DFT results

Li2MnN2H2 [Ima2, orthorhombic] | r²SCAN+rVV10 | net moment 0.0 μB/atom
Li4ZrTiN4 (lithium zirconium titanium nitride) [P2, monoclinic] | DFT (PBEsol) | mean linear thermal expansion at 300 K in the full quasi-harmonic approximation by PBEsol 14.4 10⁻⁶/K | share of the other modes' expansion at 300 K that stiffening modes cancel, by PBEsol 2 %
ordered ScSb0.5As0.5 [R-3m, rhombohedral] | r²SCAN+rVV10 | density 5.26 g/cm³ | energy above competing phases 18 meV/atom | cohesive energy 4.92 eV/atom | states at Fermi level 0.15 per eV per atom
Ca6Co9Ni4Sb [I4/mcm] | r2SCAN meta-GGA | density 5.16 g/cm³ | energy above competing phases 50 meV/atom | cohesive energy 3.96 eV/atom | states at Fermi level 0.72 per eV per atom